According to HSE, SnSi₆C (space group Cm) (remark: doubtful: it includes the strain energy of another functional's geometry) has a formation energy of 0.24 eV per atom.
At the r²SCAN level, Hf₂WAl₃ (space group R3̄m) shows an elastic constant C33 of 295.5 GPa, an elastic constant C44 of 118.4 GPa, a Poisson's ratio (Hill average) of 0.220, a longitudinal speed of sound in a polycrystal of 5.466 km/s, a transverse speed of sound in a polycrystal of 3.273 km/s and an elastic Debye temperature of 415.9 K.
According to PET-OMAD-S (machine-learned potential), a Hf_W center in TaW₂Mo₂ (space group R3̄m) (1 of 14 replaced) has a substitution energy of 0.21 eV.
According to GGA-PBEsol, RhPt₃In (space group Cmcm) has a bulk modulus of 237 GPa.
At the r²SCAN+rVV10 level, a neutral Li-on-Na antisite in NaLi2AcP2 (space group P-3m1) (54-atom cell, from the pure elements) shows a formation energy of -0.25 eV.
At the HSE level, a (11-20) film of PtFeO2 (about 8 Å thick (on the ordered crystal's own axes), with Cr for the outermost Fe) shows a density of states within about 0.2 eV of the Fermi level of 0.060 states/eV per atom, a spin polarisation near the Fermi level of 37.67 % and a largest spin moment on one atom of 2.515 μB.
At the HSE level, the (100) facet of Ba₂MgB₂S₆ (space group C2/m) (9.9 Å thin film) shows an ionization energy of 4.83 eV.
At the BLYP level, a Br_Te center (4-fold site) in K₂Te₅ (space group C2/m) (1 of 20 replaced) (remark: doubtful: it includes the strain energy of another functional's geometry) shows a substitution energy of 0.16 eV.
According to PBEsol+DMFT, a P_N center in hexagonal Ni₃N (doped with 25% phosphorus) has a largest lasting moment of a d shell in the paramagnet of 0.100 μB and a largest instantaneous moment of a d shell of 1.074 μB.
At the HSE level, the (100) facet of CsAlTe₂ (space group I4/mcm) (9.0 Å thin film) shows a mean distance to the nearest neighbour of 2.882 Å, a distance between the film's outermost nuclei of 7.456 Å and a shortest distance between two atoms of 2.640 Å.
According to r²SCAN+rVV10, Mn₂CoO₆ (space group C2/m) (remark: not the ground state) has a formation energy of -1.68 eV per atom.
At the DFT-LDA level, the (010) facet of Zn₃S₂Te (space group Imm2) (11.9 Å thin film) shows an electron affinity of 4.18 eV.